| crystal | space group | case | theory | result |
|---|---|---|---|---|
| ordered Ga₂P₀.₅Sb₀.₅Bi | P4̄2m, #111 | - | rSCAN | N(E) within ~0.4 eV of E_F 0.067 states/eV per atom; ΔH_mix relative to Ga₄PBi₃ (P4̄3m) and Ga₄PSb₃ (P4̄3m) 4.182 meV per atom |
| CaPt₂GaSi(100) | P4/nmm, #129 | 6.2 Å thin film | hybrid DFT (HSE06) | calculated E_gap 0.00 eV |
| wurtzite CdSe | - | vanadium replacing Cd, substituted fraction x = 1/18 | PET-OMat-S (machine-learned potential) | substitution energy 0.99 eV |
| Mg₄Rh₃Cu | I4/mmm, #139 | - | DFT-PBEsol | single-crystal elastic constant C33 160.3 GPa; single-crystal elastic constant C44 79.06 GPa; Poisson's ratio (Hill) 0.286; longitudinal wave velocity of the polycrystalline aggregate 5.348 km s⁻¹; isotropic aggregate V_S 2.929 km s⁻¹; Debye temperature from elastic constants 397.4 K |